AlVMoO4 (Imma); r²SCAN+U; shear modulus G 79 GPa; Young's modulus of elasticity 209 GPa
Al₃OF₇ (R3, No. 146); r2SCAN meta-GGA; calculated lowest direct bandgap 6.47 eV
Ta₁₉Ir₁₈Cu₃ (P4/mmm, No. 123), (001) face; r2SCAN meta-GGA; surface energy 1.8 J m-2
CaHfS₃ (Pnma, No. 62); r²SCANh; calculated electronic band gap 2.4 eV